a shorted capacitor of polar (Pca21) HfO2 (001) between Ti-ended TiN(111) electrodes, 8 cation planes thick, rock-salt TiN strained to fit the film, abrupt single-domain model, polarization counted from cubic fluorite, with 1/2 O removed and 1/2 N added for each outermost cation at its top interface
functional: LDA on r2SCAN+rVV10 geometries
remark: not checked against measurements
energy difference between the two polarisation directions (upward minus downward): -0.19 J/m²

electron-attachment-induced N2 loss from gas-phase W(CO)3(N2) giving W(CO)3⁻
functional: CCSD(T)//ωB97X-D3(BJ)
remark: not checked against measurements
Eth (thermochemical, 0 K): -0.95 eV

non-polar orthorhombic (Pbcn) HfO2 with Sr on 3.12% of the cation sites, compensating vacancies on 1.56% of the O sites and uncompensated vacancies on 1.56% of the O sites, stress-free, one quasi-random Hf31SrO62 cell
functional: HSE06 on r2SCAN+rVV10 geometries
remark: not checked against measurements
calculated E_gap (counting any defect levels): 2.5 eV

c-diindium trioxide, osmium-on-indium substitution, charge +3, spin 1, on the In site with 6 O at a mean 2.19 Å, about C2 symmetry, nucleus: In with 6 O at 2.08 to 2.43 Å, 3.43 Å from the atom with the most spin, mean of 2 alike
functional: r2SCAN on HSE06 geometries
remark: the isotropic part lacks core polarization
Fermi contact hyperfine parameter a of ¹¹⁵In: 34.4 MHz
axial hyperfine parameter b for indium-115 (with A∥ = a + 2b): 1.52 MHz

(Mg, Zr)-codoped w-AlN with Mg on 8.33% and Zr on 8.33% of cation sites, (0001) film at +1% biaxial strain, one quasi-random Al40Mg4Zr4N48 cell, uniform polarization reversal through the layered hexagonal structure
functional: DFT (PBEsol)
remark: the same calculation in r2SCAN+rVV10 missed its lab check; real films switch at far lower fields
Ec,int from the path's maximum slope, forward direction: 22.1 MV/cm
intrinsic switching field from the maximum slope of the energy path, backward: 21.8 MV/cm

bimolecular gas-phase abstraction step Cl + Pt(CH3)2(CO)2 → Pt(CH2)(CH3)(CO)2 + HCl
functional: CCSD(T)//ωB97X-D3(BJ)
remark: the same calculation in ωB97M-V missed its lab check on transition metals' reaction enthalpies
ΔH of reaction at 298 K: -20.7 kJ mol⁻¹

amorphous 2:1:3 indium-gallium-zinc oxide, O atom (bonded to 2 In and 2 Zn; 3.04 Å from the defect) at an O vacancy (charge 0; the missing O was bonded to 2 In and 2 Zn; nearest metals Zn at 1.4 Å, In at 1.8 Å, Zn at 1.9 Å, In at 2.5 Å and In at 3.5 Å)
functional: DFT (r2SCAN)
remark: not checked against measurements; a learned potential made the glass; with the core hole its sign may differ
ΔEB(O 1s, initial state) with respect to the pristine-film O average: -0.23 eV
initial-state chemical shift of the O 1s XPS binding energy from the same atom's defect-free value: -0.01 eV

carborundum in #186, brittle cleavage parallel to the (10-10) crystallographic plane, 6H polytype, a cut that shares one atomic plane's atoms between the two sides, with Si and C outermost on both sides
functional: DFT (r2SCAN)
remark: not checked against measurements; this cut was chosen for its relaxed work, and a flat one may break fewer bonds
peak tensile stress in unrelaxed cleavage: 57.2 GPa
opening δ at σ_max: 0.54 Å

rutile tin(IV) oxide, aluminum–aluminum defect pair (Al_Sn–Al_Sn), charge 0, spin 1, about C1 symmetry, nucleus: Al with 6 O at 1.84 to 2.12 Å, part of the defect, 2.12 Å from the atom with the most spin
functional: DD-PBE0 on HSE06 geometries
remark: the sign means little, as η is near 1
e²qQ/h of ²⁷Al: 4.25 MHz

CH3OH* dissociation to CH2OH* + H* on C6H6/Mo(321) with 1.2 C6H6 species/nm², 1.67 nm² cell
functional: rev-vdW-DF2
remark: this method missed its lab check on clean surfaces' barriers; the clean surface's cell may differ in width
ΔEa,app (covered − clean), with gas-phase reference states: 0.03 eV

amorphous 1:3:6 indium-gallium-zinc oxide, O atom (bonded to 1 In, 1 Ga and 2 Zn; 2.50 Å from the defect) at an O vacancy with one H 3.7 Å away (charge -1; as H on metal; the missing O was bonded to 1 Ga and 3 Zn; the metals nearest to the vacant site are Ga at 1.3 Å, Ga at 1.7 Å, Zn at 2.3 Å, Zn at 3.3 Å and Zn at 3.4 Å)
functional: HSE06 on r2SCAN geometries
remark: such values missed their lab check; a learned potential made the glass; metals trap two of the electrons, and in HSE06 such forms are almost never as stable as charge +1; the sign means little, as η is near 1
¹⁷O quadrupole coupling C_Q (eQV_zz/h): -1.99 MHz

α-quartz GeO2 in P3121, N on O's site next to Y on Ge's site, charge +1, spin 1/2, about C1 symmetry, nucleus: O with 2 Ge at 1.75 Å, 2.81 Å from the atom with the most spin
functional: PBEsol on HSE06 geometries
remark: a lower, rearranged state exists
¹⁷O A_iso: -2.08 MHz
¹⁷O anisotropic hfi parameter (A∥ − a)/2: -3.22 MHz
¹⁷O CQ: -8.74 MHz
∫(ρ↑ − ρ↓) dV over the atom's Voronoi cell: 0.018 electrons

non-crystalline Ga2O3, Ga atom (with a share of the trapped electrons; neighbours O at 1.95, 1.97 and 2.05 Å; nearest metal Ga at 2.46 Å; 1.43 Å from the defect) at an O vacancy (charge 0; the missing O was bonded to 3 Ga; nearest metals Ga at 1.4 Å, Ga at 1.5 Å, Ga at 2.8 Å, Ga at 3.2 Å and Ga at 3.3 Å)
functional: LAK on r2SCAN geometries
remark: such values missed their lab check; a learned potential made the glass
⁷¹Ga quadrupolar coupling constant C_Q: 34.4 MHz
quadrupolar asymmetry parameter ηQ: 0.77

Al1 Sc1 in #221, vacancy-mediated migration of nickel, on Al's site, paired with a vacancy of Al
functional: DFT (r2SCAN)
remark: not checked against measurements; the whole cell distorts, so it may depend on the cell's size; activation energies built on it missed their lab check
Em (3D): 2.39 eV
highest saddle-point energy for solute jumps, relative to the most stable solute–vacancy pair: 2.39 eV

antipolar orthorhombic (Pbca) ZrO2 with Ti on 12.5% of the cation sites, clamped to the polar phase's (001) plane at -2% biaxial strain, in its own lowest orientation, one quasi-random Zr28Ti4O64 cell
functional: DFT (LDA)
remark: not checked against measurements
film energy relative to the polar orthorhombic phase (Pca2_1) film: -36.0 meV per formula unit

α-quartz silicon(IV) oxide, hydrogen–vacancy defect pair (H_i–V_Si), in its lowest form at each charge
functional: HSEsol
remark: the supercell may bias an open shell's anisotropy; depends on the cell's size; not checked against measurements
lowest principal value of the defect elastic dipole, q = +1, Fermi energy at the valence-band maximum (expansion positive): -24.1 eV
middle of the three eigenvalues of the elastic dipole P, charge state q = +1, Fermi level pinned at the VBM, P > 0 for expansion: 1.8 eV
most positive principal value of the elastic dipole tensor for charge state +1, Fermi level pinned at the VBM (positive for an expansive defect): 12.6 eV